Computed values

PBEsol ΔSCF on r2SCAN geometries predicts that the La-F pair (La_Al–F_O) in alpha-Al2O3 (charge +1, atom: F with 3 Al at 1.92 to 2.17 Å and 1 La at 2.57 Å, part of the defect) (remark: such values missed their lab check, which had only other elements) has a core-level F 1s binding-energy shift (relative to F on O's site at charge +1) of -0.44 eV.
PBEsol ΔSCF on r2SCAN+rVV10 geometries predicts that an F atom (bonded to Ti, and to Hf of the surface) of intact adsorbed TiF4 on am-HfO2 with a surface OH concentration of 6.7 per nm² (0.84 nm⁻² coverage) (remark: not checked against measurements; one small patch, and a learned potential made the glass; partly dissociated, with a bond stretched by over 18%; a bond of the surface opens) has a core-level F 1s binding-energy shift (relative to F bonded to Ti in gaseous TiF4) of -3.11 eV.
PBEsol ΔSCF on r2SCAN+rVV10 geometries predicts that an F atom (bonded to 2 La of the surface) of reacted SF6 (split into F4S (on La) and 2 × F (on La)) on adsorbate-free hexagonal La2O3(0001) (0.83 nm⁻² coverage) (remark: not checked against measurements; other products may be lower; a little less sure, as it converged slowly) has a core-level F 1s binding-energy shift (relative to F bonded to S in gaseous SF6) of -6.13 eV.
HSE06 ΔSCF on r2SCAN+rVV10 geometries predicts that an F atom (bonded to Ta; F-Ta 1.85 Å) of intact adsorbed TaF5 on Si(100)-2×1 surface saturated with H–Si–Si–OH dimers, all oriented the same way within a row (0.85 nm⁻² coverage) (remark: not checked against measurements; the surface is metastable, as it has a lower form; less sure, as electrons probably drifted into a level that the hole pulls down) has a core-level F 1s binding-energy shift (relative to F bonded to Ta in gaseous TaF5, a mean over 5 such atoms) of -2.25 eV.
r2SCAN ΔSCF gives the F-Al pair (F_O–Al_Y) in C-type Y2O3 (charge +1, on the Y site with 6 O at 2.25 to 2.33 Å, atom: F with 3 Y at 2.25 to 2.31 Å, 3 O at 2.77 to 2.86 Å and 1 Al at 2.91 Å, part of the defect) (remark: such values missed their lab check, which had only other elements) a core-level F 1s binding-energy shift (relative to F on O's site at charge +1) of -0.49 eV, an initial-state part of the F 1s shift (relative to F on O's site at charge +1) of -0.50 eV and a final-state (screening) part of the F 1s shift (relative to F on O's site at charge +1) of 0.01 eV.
r2SCAN ΔSCF on r2SCAN+rVV10 geometries gives an F atom (bonded to C; F-C 1.31 Å; one of 2 alike) of intact adsorbed hexafluorobutadiene on bare (-111) surface of monoclinic ZrO2 (0.75 nm⁻² coverage) (remark: not checked against measurements; at best metastable, as a reacted form is lower) a core-level F 1s binding-energy shift (relative to F bonded to C in gaseous C4F6, F-C 1.31 Å) of -1.44 eV, an initial-state part of the F 1s shift (relative to F bonded to C in gaseous C4F6, F-C 1.31 Å) of -0.29 eV and a final-state (screening) part of the F 1s shift (relative to F bonded to C in gaseous C4F6, F-C 1.31 Å) of -1.15 eV.
r2SCAN ΔSCF on r2SCAN+rVV10 geometries gives an F atom (bonded to S, and to Ru of the surface; one of 2 alike) of intact adsorbed SF4 on (0001) face of ruthenium with 25% of its hcp hollows filled by oxygen in a 2×2 superstructure (0.99 nm⁻² coverage) (remark: not checked against measurements; at best metastable, as a reacted form is lower; a bond of the surface opens) a core-level F 1s binding-energy shift (relative to F bonded to S in gaseous SF4, F-S 1.66 Å, after adding the adsorbate-free surface's work function) of -3.71 eV, an initial-state part of the F 1s shift (relative to F bonded to S in gaseous SF4, F-S 1.66 Å, after adding the adsorbate-free surface's work function) of 0.02 eV and a final-state (screening) part of the F 1s shift (relative to F bonded to S in gaseous SF4, F-S 1.66 Å, after adding the adsorbate-free surface's work function) of -3.73 eV.
PBEsol ΔSCF on r2SCAN+rVV10 geometries gives an F atom (in F3S; bonded to S; F-S 1.56 Å; one of 2 alike) of reacted SF6 (split into F3S (on N), F (on N) and 2 × F (on Ga)) on bare GaN(10-10) (coverage 1.01 per nm²) (remark: not checked against measurements; other products may be lower; less sure, as electrons probably drifted into a level that the hole pulls down) a core-level F 1s binding-energy shift (relative to F bonded to S in gaseous SF6) of -2.71 eV.